First-principles data

When a substitutional indium impurity at the vanadium site (In_V) in L12 Pd3V (1 in 8) is calculated with HSE06 (remark: doubtful), the net spin moment of the cell is 12.39 μB.
When neutral palladium on the tellurium site (PdTe) in magnesium palladium telluride MgPd5Te (space group P4/mmm) (28-atom cell, from the pure elements) is calculated with PET-MAD-S 1.6 (machine-learned potential), the formation energy is 2.54 eV.
We ran HSE06 on a (010) slab of intermetallic PdNi3 (space group C2/m) (6.4 Å film) and found that its theoretical band gap is 0.00 eV.
We ran r2SCAN on Zr2Ni2GaSb (space group I-42d) (remark: doubtful) and found that its mean electron effective mass is 0.66 electron masses.
When a substitutional manganese impurity at the magnesium site (MnMg) (next to 3 Al, 3 Ir, 4 Mg and 1 Pt) in intermetallic Mg4IrPtAl2 (space group P-6m2) (1 in 16) is calculated with HSE06, the density of states within about 0.4 eV of the Fermi level is 0.384 states/eV per atom, the spin polarisation near the Fermi level is 2.91 %, the net spin moment of the cell is 3.917 μB and the largest spin moment on one atom is 4.440 μB.
When a neutral N-on-P antisite (site 1 of 4) in Al6NP4As (space group Pm) (24-atom cell) is calculated with r2SCAN, the theoretical widest gap near the Fermi level is 0.468 eV and the theoretical gap between filled and empty levels is 0.468 eV.
When a (110) slab of calcium titanium tin oxide Ca2Ti2SnO8 (space group C2/m) (5.3 Å film) is calculated with r2SCAN, the ionization potential is 7.26 eV.
When a neutral Pd vacancy (site 1 of 4) in Pd13Tl9 (space group P-3m1) (44-atom cell) is calculated with HSEsol, the density of states within about 0.4 eV of the Fermi level is 0.294 states/eV per atom.